Computed values

Sr2KTl3O4 [Cm] by HSE12 -> computed energy gap 2.5 eV